| formula | system | theory | remark | result |
|---|---|---|---|---|
| W diffusion along the Σ9 (221)[1-10] symmetric tilt grain boundary in fcc Ir | - | r2SCAN meta-GGA | this method missed its lab check | activation energy including any defect formation (along [1-10]) 3.42 eV; activation energy including any defect formation (along [11-4]) 3.53 eV; activation energy in the easiest direction minus the bulk's -1.45 eV; activation energy in the easiest direction minus the bulk's, plus the segregation energy -1.65 eV |
| interphase-boundary diffusion of Zn along coincidence-matched Cu(111)/N-terminated WC-prototype TaN(0001) | 4:3 supercell match, relative rotation 30°, with the strain (-0.6% and -0.6%) applied to TaN | r2SCAN meta-GGA | this method missed its lab check; an idealized interface | activation energy including any defect formation (along [-101]) 0.84 eV; activation energy including any defect formation (along [1-21]) 0.84 eV; activation energy in the easiest direction minus the bulk's -1.07 eV; activation energy in the easiest direction minus the bulk's, plus the segregation energy -1.12 eV |
| diffusion of Cu along the (10$\bar{1}$1)[1$\bar{2}$10] symmetric tilt GB in hcp Ru | - | DFT (PBEsol) | the same calculation in r2SCAN missed its lab check | activation energy including any defect formation (along [1-210]) 4.09 eV; activation energy including any defect formation (along [10-1-2]) 4.76 eV; activation energy in the easiest direction minus the bulk's -0.93 eV; activation energy in the easiest direction minus the bulk's, plus the segregation energy -1.49 eV |
| volume diffusion of sulfur in copper | - | rev-vdW-DF2 | the same calculation in r2SCAN missed its lab check | activation energy including any defect formation 1.43 eV |
| P diffusion along the Σ5 (001) twist grain boundary in fcc Rh | - | DFT (PBEsol) | the same calculation in r2SCAN missed its lab check | activation energy including any defect formation (along [310]) 1.28 eV; activation energy in the easiest direction minus the bulk's -1.23 eV; activation energy in the easiest direction minus the bulk's, plus the segregation energy -2.42 eV |